Compound & System & Theory & Remark & Result \\
\hline
an isolated pair of neutral Ga and Tl atoms & lowest electronic state found, relative to the separate atoms & scalar-relativistic MP2 & not checked against measurements; lacks spin-orbit coupling, which matters here & interaction energy (1.1 Å apart) 132.8 eV; interaction energy (1.2 Å apart) 83.59 eV; interaction energy (1.3 Å apart) 53.02 eV; interaction energy (1.4 Å apart) 33.76 eV; interaction energy (1.5 Å apart) 21.45 eV; interaction energy (1.6 Å apart) 13.52 eV \\
pair of neutral In and Bi atoms in vacuum & most stable electronic state found, E = 0 for the dissociated atoms & scalar-relativistic Hartree-Fock & not checked against measurements; lacks spin-orbit coupling, which matters here & interaction energy (1.2 Å apart) 151.2 eV; interaction energy (1.3 Å apart) 98.54 eV; interaction energy (1.4 Å apart) 64.95 eV; interaction energy (1.5 Å apart) 43.29 eV; interaction energy (1.6 Å apart) 29.15 eV; interaction energy (1.8 Å apart) 13.54 eV \\
an isolated pair of neutral Ca and Rb atoms & lowest electronic state found, relative to the separate atoms & scalar-relativistic MP2 & not checked against measurements & interaction energy (1.5 Å apart) 26.93 eV; interaction energy (1.6 Å apart) 20.01 eV; interaction energy (1.8 Å apart) 11.52 eV; interaction energy (2 Å apart) 6.720 eV; interaction energy (2.2 Å apart) 4.411 eV; interaction energy (2.4 Å apart) 3.050 eV \\
an isolated pair of neutral Rh and W atoms & lowest electronic state found, relative to the separate atoms & scalar-relativistic Hartree-Fock & not checked against measurements & interaction energy (0.9 Å apart) 385.8 eV; interaction energy (1 Å apart) 231.0 eV \\
pair of neutral C and Rh atoms in vacuum & most stable electronic state found, E = 0 for the dissociated atoms & scalar-relativistic r²SCAN & not checked against measurements & interaction energy (1 Å apart) 24.65 eV; interaction energy (1.1 Å apart) 10.45 eV; interaction energy (1.2 Å apart) 2.334 eV; interaction energy (1.3 Å apart) -2.248 eV; interaction energy (1.4 Å apart) -4.690 eV \\
pair of neutral H and Mo atoms in vacuum & most stable electronic state found, E = 0 for the dissociated atoms & scalar-relativistic ωB97M-V & not checked against measurements & interaction energy (0.6 Å apart) 63.09 eV; interaction energy (0.7 Å apart) 36.63 eV; interaction energy (0.8 Å apart) 21.56 eV; interaction energy (0.9 Å apart) 12.54 eV; interaction energy (1 Å apart) 6.904 eV; interaction energy (1.1 Å apart) 3.278 eV \\
pair of neutral Na and Pt atoms in vacuum & most stable electronic state found, E = 0 for the dissociated atoms & scalar-relativistic CCSD(T) & not checked against measurements; lacks spin-orbit coupling, which matters here & interaction energy (1.5 Å apart) 9.422 eV; interaction energy (1.6 Å apart) 5.577 eV; interaction energy (1.8 Å apart) 1.443 eV; interaction energy (2 Å apart) -0.672 eV; interaction energy (2.2 Å apart) -1.857 eV \\
pair of neutral Be and Sb atoms in vacuum & most stable electronic state found, E = 0 for the dissociated atoms & scalar-relativistic MP2 & not checked against measurements & interaction energy (0.125 Å apart) 9320.6 eV; interaction energy (0.15 Å apart) 6804.2 eV; interaction energy (0.2 Å apart) 4034.2 eV; interaction energy (0.25 Å apart) 2555.4 eV; interaction energy (0.3 Å apart) 1686.4 eV; interaction energy (0.35 Å apart) 1160.6 eV \\
Al–Al pair (neutral atoms, isolated) & most stable electronic state found, E = 0 for the dissociated atoms & scalar-relativistic LDA & not checked against measurements & interaction energy (1.4 Å apart) 11.79 eV; interaction energy (1.5 Å apart) 7.961 eV; interaction energy (1.6 Å apart) 5.027 eV; interaction energy (1.8 Å apart) 1.183 eV; interaction energy (2 Å apart) -0.801 eV; interaction energy (2.2 Å apart) -1.683 eV \\
pair of neutral Co and Hf atoms in vacuum & most stable electronic state found, E = 0 for the dissociated atoms & scalar-relativistic LDA & not checked against measurements; lacks spin-orbit coupling, which matters here & interaction energy (1 Å apart) 118.2 eV; interaction energy (1.1 Å apart) 66.98 eV; interaction energy (1.2 Å apart) 36.47 eV; interaction energy (1.3 Å apart) 18.10 eV; interaction energy (1.4 Å apart) 7.206 eV; interaction energy (1.5 Å apart) 0.911 eV \\
an isolated pair of neutral Li and Cs atoms & lowest electronic state found, relative to the separate atoms & scalar-relativistic CCSD(T) & not checked against measurements; less sure, as one determinant describes the pair poorly & interaction energy (2 Å apart) 2.113 eV; interaction energy (2.2 Å apart) 1.181 eV; interaction energy (2.4 Å apart) 0.581 eV \\
pair of neutral Fe and Lu atoms in vacuum & most stable electronic state found, E = 0 for the dissociated atoms & scalar-relativistic MP2 & not checked against measurements & interaction energy (1.1 Å apart) 64.29 eV \\
pair of neutral La and Os atoms in vacuum & most stable electronic state found, E = 0 for the dissociated atoms & scalar-relativistic PBE0 & not checked against measurements & interaction energy (0.4 Å apart) 8942.9 eV; interaction energy (0.45 Å apart) 6218.8 eV; interaction energy (0.5 Å apart) 4475.0 eV; interaction energy (0.6 Å apart) 2461.2 eV; interaction energy (0.7 Å apart) 1407.1 eV; interaction energy (0.8 Å apart) 835.8 eV \\
pair of neutral V and Fe atoms in vacuum & most stable electronic state found, E = 0 for the dissociated atoms & scalar-relativistic MP2 & not checked against measurements; far from CCSD(T), as second order isn't enough & interaction energy (1 Å apart) 42.61 eV; interaction energy (1.1 Å apart) 17.94 eV; interaction energy (1.2 Å apart) 3.119 eV \\
pair of neutral Li and O atoms in vacuum & most stable electronic state found, E = 0 for the dissociated atoms & scalar-relativistic CCSD(T) & not checked against measurements & interaction energy (1.2 Å apart) -1.152 eV; interaction energy (1.3 Å apart) -2.305 eV \\
an isolated pair of neutral Be and Tc atoms & lowest electronic state found, relative to the separate atoms & scalar-relativistic LDA & not checked against measurements & interaction energy (0.1 Å apart) 11633.3 eV; interaction energy (0.125 Å apart) 8005.3 eV; interaction energy (0.15 Å apart) 5785.7 eV; interaction energy (0.2 Å apart) 3384.2 eV; interaction energy (0.25 Å apart) 2195.5 eV; interaction energy (0.3 Å apart) 1486.5 eV \\
pair of neutral Re and Bi atoms in vacuum & most stable electronic state found, E = 0 for the dissociated atoms & scalar-relativistic MP2 & not checked against measurements; lacks spin-orbit coupling, which matters here & interaction energy (2 Å apart) 3.167 eV; interaction energy (2.2 Å apart) -0.195 eV; interaction energy (2.4 Å apart) -0.535 eV \\
pair of neutral Zn and Ba atoms in vacuum & most stable electronic state found, E = 0 for the dissociated atoms & scalar-relativistic Hartree-Fock & not checked against measurements & interaction energy (1.3 Å apart) 54.77 eV; interaction energy (1.4 Å apart) 38.54 eV; interaction energy (1.5 Å apart) 27.57 eV; interaction energy (1.6 Å apart) 20.05 eV; interaction energy (1.8 Å apart) 11.18 eV; interaction energy (2 Å apart) 6.669 eV \\
pair of neutral F and In atoms in vacuum & most stable electronic state found, E = 0 for the dissociated atoms & scalar-relativistic Hartree-Fock & not checked against measurements & interaction energy (0.5 Å apart) 887.8 eV; interaction energy (0.6 Å apart) 496.6 eV; interaction energy (0.7 Å apart) 292.8 eV; interaction energy (0.8 Å apart) 179.6 eV; interaction energy (0.9 Å apart) 113.8 eV; interaction energy (1 Å apart) 73.60 eV \\
pair of neutral Sc and Au atoms in vacuum & most stable electronic state found, E = 0 for the dissociated atoms & scalar-relativistic Hartree-Fock & not checked against measurements & interaction energy (1.3 Å apart) 43.70 eV; interaction energy (1.4 Å apart) 29.16 eV; interaction energy (1.5 Å apart) 19.61 eV; interaction energy (1.6 Å apart) 13.17 eV; interaction energy (1.8 Å apart) 5.550 eV; interaction energy (2 Å apart) 1.803 eV \\
pair of neutral Li and Kr atoms in vacuum & most stable electronic state found, E = 0 for the dissociated atoms & scalar-relativistic MP2 & not checked against measurements & interaction energy (1.4 Å apart) 8.045 eV; interaction energy (1.5 Å apart) 5.511 eV; interaction energy (1.6 Å apart) 3.767 eV; interaction energy (1.8 Å apart) 1.770 eV; interaction energy (2 Å apart) 0.863 eV; interaction energy (2.2 Å apart) 0.459 eV \\
pair of neutral S and Ag atoms in vacuum & most stable electronic state found, E = 0 for the dissociated atoms & scalar-relativistic ωB97M-V & not checked against measurements & interaction energy (0.6 Å apart) 794.1 eV; interaction energy (0.7 Å apart) 483.8 eV; interaction energy (0.8 Å apart) 290.5 eV; interaction energy (0.9 Å apart) 174.0 eV; interaction energy (1 Å apart) 106.4 eV; interaction energy (1.1 Å apart) 66.59 eV \\
pair of neutral As and Nb atoms in vacuum & most stable electronic state found, E = 0 for the dissociated atoms & scalar-relativistic MP2 & not checked against measurements & interaction energy (1.5 Å apart) 16.20 eV; interaction energy (1.6 Å apart) 8.847 eV; interaction energy (1.8 Å apart) 0.413 eV; interaction energy (2 Å apart) -2.934 eV; interaction energy (2.2 Å apart) -3.672 eV \\
an isolated pair of neutral Li and Os atoms & lowest electronic state found, relative to the separate atoms & scalar-relativistic CCSD(T) & not checked against measurements & interaction energy (0.4 Å apart) 709.2 eV; interaction energy (0.45 Å apart) 507.3 eV; interaction energy (0.5 Å apart) 369.6 eV; interaction energy (0.6 Å apart) 206.3 eV \\
an isolated pair of neutral Na and Re atoms & lowest electronic state found, relative to the separate atoms & scalar-relativistic Hartree-Fock & not checked against measurements & interaction energy (0.6 Å apart) 657.5 eV; interaction energy (0.7 Å apart) 379.1 eV; interaction energy (0.8 Å apart) 233.9 eV \\
pair of neutral Zn and Bi atoms in vacuum & most stable electronic state found, E = 0 for the dissociated atoms & scalar-relativistic CCSD(T) & not checked against measurements & interaction energy (0.8 Å apart) 547.7 eV; interaction energy (0.9 Å apart) 338.9 eV; interaction energy (1 Å apart) 211.1 eV \\
pair of neutral Pt and Bi atoms in vacuum & most stable electronic state found, E = 0 for the dissociated atoms & scalar-relativistic CCSD(T) & not checked against measurements; lacks spin-orbit coupling, which matters here & interaction energy (2 Å apart) 0.497 eV; interaction energy (2.2 Å apart) -2.259 eV; interaction energy (2.4 Å apart) -2.899 eV \\
pair of neutral Si and I atoms in vacuum & most stable electronic state found, E = 0 for the dissociated atoms & scalar-relativistic ωB97M-V & not checked against measurements & interaction energy (2 Å apart) -1.189 eV; interaction energy (2.2 Å apart) -2.772 eV \\
pair of neutral Sr and Ta atoms in vacuum & most stable electronic state found, E = 0 for the dissociated atoms & scalar-relativistic CCSD(T) & not checked against measurements; lacks spin-orbit coupling, which matters here & interaction energy (1.1 Å apart) 145.8 eV; interaction energy (1.2 Å apart) 95.63 eV; interaction energy (1.3 Å apart) 63.28 eV; interaction energy (1.4 Å apart) 42.33 eV; interaction energy (1.5 Å apart) 28.23 eV; interaction energy (1.6 Å apart) 18.82 eV \\
pair of neutral Ni and Y atoms in vacuum & most stable electronic state found, E = 0 for the dissociated atoms & scalar-relativistic ωB97M-V & not checked against measurements & interaction energy (1.2 Å apart) 37.60 eV; interaction energy (1.3 Å apart) 22.11 eV; interaction energy (1.4 Å apart) 12.49 eV; interaction energy (1.5 Å apart) 6.607 eV; interaction energy (1.6 Å apart) 3.065 eV; interaction energy (1.8 Å apart) -0.278 eV \\
pair of neutral Cd and Cs atoms in vacuum & most stable electronic state found, E = 0 for the dissociated atoms & scalar-relativistic PBE0 & not checked against measurements & interaction energy (1.4 Å apart) 58.80 eV; interaction energy (1.5 Å apart) 41.12 eV; interaction energy (1.6 Å apart) 29.16 eV; interaction energy (1.8 Å apart) 15.22 eV; interaction energy (2 Å apart) 8.351 eV; interaction energy (2.2 Å apart) 4.792 eV \\
pair of neutral F and Ne atoms in vacuum & most stable electronic state found, E = 0 for the dissociated atoms & scalar-relativistic r²SCAN & not checked against measurements & interaction energy (0.7 Å apart) 74.05 eV; interaction energy (0.8 Å apart) 45.24 eV; interaction energy (0.9 Å apart) 29.99 eV; interaction energy (1 Å apart) 21.68 eV; interaction energy (1.1 Å apart) 15.02 eV; interaction energy (1.2 Å apart) 9.405 eV \\